crystal  space group  system  method  remark  result
orthorhombic Ru2ThP2  Pnma  temperature: 300  Boltzmann equation in the hybrid HSE06  -  mean phonon thermal conductivity at 300 K from Boltzmann transport with the HSE06 hybrid functional 11.01 W m-1 K-1; lattice thermal conductivity along the least conductive direction at 300 K (BTE, HSE06) 8.96 W m-1 K-1; lattice thermal conductivity anisotropy ratio κ_max/κ_min at 300 K (BTE, HSE06) 1.51; mean ratio of phonon linewidth to phonon frequency at 300 K from the Boltzmann equation with HSE06 force constants 0.74 %; relative coherence contribution to the lattice thermal conductivity at 300 K (BTE, HSE06) 1.50 %
Mg6TiO8  Fm-3m  temperature: 300  Boltzmann equation in the hybrid HSE06  -  mean phonon thermal conductivity at 300 K from Boltzmann transport with the HSE06 hybrid functional 11.57 W m-1 K-1; lattice thermal conductivity along the least conductive direction at 300 K (BTE, HSE06) 11.57 W m-1 K-1; lattice thermal conductivity anisotropy ratio κ_max/κ_min at 300 K (BTE, HSE06) 1.00; mean ratio of phonon linewidth to phonon frequency at 300 K from the Boltzmann equation with HSE06 force constants 1.60 %; relative coherence contribution to the lattice thermal conductivity at 300 K (BTE, HSE06) 6.68 %
Cs3Mn3V4O16  P-1  temperature: 300  Boltzmann equation in the hybrid HSE06  without scattering by spins  mean phonon thermal conductivity at 300 K from Boltzmann transport with the HSE06 hybrid functional 0.85 W m-1 K-1; lattice thermal conductivity along the least conductive direction at 300 K (BTE, HSE06) 0.41 W m-1 K-1; lattice thermal conductivity anisotropy ratio κ_max/κ_min at 300 K (BTE, HSE06) 3.00
tetragonal Cu2AgSbS4  I-42m  temperature: 300  Boltzmann equation in the hybrid HSE06  -  mean phonon thermal conductivity at 300 K from Boltzmann transport with the HSE06 hybrid functional 1.78 W m-1 K-1; lattice thermal conductivity along the least conductive direction at 300 K (BTE, HSE06) 1.69 W m-1 K-1; lattice thermal conductivity anisotropy ratio κ_max/κ_min at 300 K (BTE, HSE06) 1.07; mean ratio of phonon linewidth to phonon frequency at 300 K from the Boltzmann equation with HSE06 force constants 4.06 %; relative coherence contribution to the lattice thermal conductivity at 300 K (BTE, HSE06) 6.77 %
monoclinic Mn3Ni2O8  C2/m  temperature: 300  Boltzmann equation in the hybrid HSE06  without scattering by spins  mean phonon thermal conductivity at 300 K from Boltzmann transport with the HSE06 hybrid functional 25.70 W m-1 K-1; lattice thermal conductivity along the least conductive direction at 300 K (BTE, HSE06) 16.15 W m-1 K-1; lattice thermal conductivity anisotropy ratio κ_max/κ_min at 300 K (BTE, HSE06) 1.95
monoclinic CdHgO2  C2/m  temperature: 300  Boltzmann equation in the hybrid HSE06  relaxed again into space group R-3m, with a volume 11% larger than its try's  mean phonon thermal conductivity at 300 K from Boltzmann transport with the HSE06 hybrid functional 8.96 W m-1 K-1; lattice thermal conductivity along the least conductive direction at 300 K (BTE, HSE06) 7.22 W m-1 K-1; lattice thermal conductivity anisotropy ratio κ_max/κ_min at 300 K (BTE, HSE06) 1.73; mean ratio of phonon linewidth to phonon frequency at 300 K from the Boltzmann equation with HSE06 force constants 3.37 %; relative coherence contribution to the lattice thermal conductivity at 300 K (BTE, HSE06) 1.73 %
monoclinic Sc2GeTe4  C2/m  temperature: 300  Boltzmann equation in the hybrid HSE06  -  mean phonon thermal conductivity at 300 K from Boltzmann transport with the HSE06 hybrid functional 0.898 W m-1 K-1; lattice thermal conductivity along the least conductive direction at 300 K (BTE, HSE06) 0.79 W m-1 K-1; lattice thermal conductivity anisotropy ratio κ_max/κ_min at 300 K (BTE, HSE06) 1.33; mean ratio of phonon linewidth to phonon frequency at 300 K from the Boltzmann equation with HSE06 force constants 6.62 %; relative coherence contribution to the lattice thermal conductivity at 300 K (BTE, HSE06) 21.67 %
rhombohedral VCu3Te3Se  R3m  temperature: 300  Boltzmann equation in the hybrid HSE06  -  mean phonon thermal conductivity at 300 K from Boltzmann transport with the HSE06 hybrid functional 4.55 W m-1 K-1; lattice thermal conductivity along the least conductive direction at 300 K (BTE, HSE06) 4.43 W m-1 K-1; lattice thermal conductivity anisotropy ratio κ_max/κ_min at 300 K (BTE, HSE06) 1.08; mean ratio of phonon linewidth to phonon frequency at 300 K from the Boltzmann equation with HSE06 force constants 1.36 %
orthorhombic SrSi6N8  Imm2  temperature: 300, grain: 1  Boltzmann equation in the hybrid HSE06  -  mean phonon thermal conductivity at 300 K from Boltzmann transport with the HSE06 hybrid functional 13.83 W m-1 K-1; mean ratio of phonon linewidth to phonon frequency at 300 K from the Boltzmann equation with HSE06 force constants 0.89 %; relative coherence contribution to the lattice thermal conductivity at 300 K (BTE, HSE06) 2.63 %; average lattice thermal conductivity at 300 K for a grain size of 1 nm (BTE, HSE06) 1.67 W m-1 K-1
cubic perovskite NiRbF3  -  temperature: 300, grain: 20  Boltzmann equation in the hybrid HSE06  without scattering by spins  mean phonon thermal conductivity at 300 K from Boltzmann transport with the HSE06 hybrid functional 4.34 W m-1 K-1; lattice thermal conductivity along the least conductive direction at 300 K (BTE, HSE06) 4.34 W m-1 K-1; lattice thermal conductivity anisotropy ratio κ_max/κ_min at 300 K (BTE, HSE06) 1.00; isotropically averaged κph for 20 nm grains at 300 K at the HSE06 level 2.52 W m-1 K-1
monoclinic Nb3KO8  P2_1/c  temperature: 300  Boltzmann equation in the hybrid HSE06  -  mean phonon thermal conductivity at 300 K from Boltzmann transport with the HSE06 hybrid functional 2.08 W m-1 K-1; lattice thermal conductivity along the least conductive direction at 300 K (BTE, HSE06) 1.23 W m-1 K-1; lattice thermal conductivity anisotropy ratio κ_max/κ_min at 300 K (BTE, HSE06) 2.48; mean ratio of phonon linewidth to phonon frequency at 300 K from the Boltzmann equation with HSE06 force constants 2.86 %; relative coherence contribution to the lattice thermal conductivity at 300 K (BTE, HSE06) 32.75 %
3R-ScAgO2  -  temperature: 300  Boltzmann equation in the hybrid HSE06  -  mean phonon thermal conductivity at 300 K from Boltzmann transport with the HSE06 hybrid functional 25.24 W m-1 K-1; lattice thermal conductivity along the least conductive direction at 300 K (BTE, HSE06) 21.43 W m-1 K-1; lattice thermal conductivity anisotropy ratio κ_max/κ_min at 300 K (BTE, HSE06) 1.53; mean ratio of phonon linewidth to phonon frequency at 300 K from the Boltzmann equation with HSE06 force constants 2.00 %; relative coherence contribution to the lattice thermal conductivity at 300 K (BTE, HSE06) 0.77 %